First-principles data

## CdZnSi2O6 (R3)
PBE+D3(BJ) results
theoretical smallest direct gap: 3.108 eV

## VRe2As6 (P2/m)
PBE results
magnetic moment: 0.1 μB per atom

## CdZn3Te4 (P3m1), -2.4% biaxial strain in the (0001) plane
PBEsol results
remark: doubtful
mean electronic relative permittivity: 9.025
long-wavelength refractive index (mean over directions): 3.004

## Cd4Zn2SSe5 (P3m1), -1.5% biaxial strain in the (0001) plane, other dimensions held
LAK results
hole mass (harmonic mean over directions): 0.438 m_e